First-principles data

## TiN(111) with a complete layer of O on the next layer's N sites and H on every third O, carrying the product of O-H* + MoF6 → O-MoF5* + HF, H2 adsorbed, 0.93 nm² cell, gas at 10 Pa
transition-state theory on optB88-vdW//r²SCAN+rVV10 results
remark: not checked against measurements
log10 of the fractional coverage of physisorbed or chemisorbed intact molecules in equilibrium with the gas at 250 °C, not counting reactions: -6.9

## a-SiO2 slab with 4.1 surface OH per nm², (1,3-cyclohexadiene)(methylcyclopentadienyl)iridium adsorbed, 1.45 nm² cell
r²SCAN+rVV10 results
remark: not checked against measurements; one patch of a glass that a learned potential made; the slab has a lower form
molecular ΔE_ads (negative for binding): -1.14 eV

## a-HfO2 slab with 6.7 surface OH per nm², inhibitor layer of p-toluidine (bound by toluidine + OH* → C7H8N* + H2O), 1.19 nm² cell
HSE06-D3(BJ)//r²SCAN+rVV10 results
remark: r2SCAN+rVV10 missed its lab check on layers' densities and losses; one patch of a glass that a learned potential made; the full layer is unfavourable at 200 °C and 100 Pa
θ_sat, until sites run out or further molecules gain over 0.5 eV less than the first: 4.2 molecules per nm²

## W(110) (clean surface), reaction ZrCp(NMe2)3 → Zr(C5H5)(NMe2)2* + NMe2* (ZrCp(NMe2)3 = (cyclopentadienyl)tris(dimethylamido)zirconium) at a full inhibitor layer of butanethiol (bound by BuSH → C4H9S* + ½ H2; 6.1 per nm²), less one molecule per cell,, 1.48 nm² cell, gas at 10 Pa
transition-state theory on r²SCAN+rVV10 results
remark: not checked against measurements; a surface atom is drawn up, over an unknown barrier; from a constrained structure, not a true saddle; the final products' energy is unknown; the reference layer relaxed to a lower form; with estimated vibrations
lg(r_net / s⁻¹) per site, competing pathways excluded, T = 150 °C: -73.6
lg(r_net / s⁻¹) per site, competing pathways excluded, T = 250 °C: -60.9
lg(r_net / s⁻¹) per site, competing pathways excluded, T = 350 °C: -52.1